{"compound": "clean C54-TiSi2(001) slab", "system": "C atom (bonded to 3 H and Al, and to Ti of the surface; one of 2 alike) of intact adsorbed AlMe2(OiPr), areal coverage of 0.64 per square nanometer", "method": "r2SCAN+rVV10", "remark": "the thin slab distorts; the surface is metastable, as it has a lower form; a bond of the surface opens", "smallest bond length d(C–H) [Å]": 1.10, "longest C–H bond [Å]": 1.11, "internuclear distance of the carbon-aluminum bond [Å]": 2.05, "adsorbate–substrate bond distance d(C–Ti) [Å]": 2.65, "height along the surface normal, measured from the adsorbate-free slab's topmost heavy atom [Å]": 2.5}
{"compound": "non-crystalline In–Ga–Zn oxide with [In]:[Ga]:[Zn] = 3:1:2", "system": "In atom (bonded to 5 O at 2.08 to 2.27 Å), defect-free, melt-quenched sample 7", "method": "LAK on r2SCAN geometries", "remark": "such values missed their lab check, which had only other elements; a learned potential made the glass", "quadrupole coupling constant C_Q of ¹¹⁵In [MHz]": -203}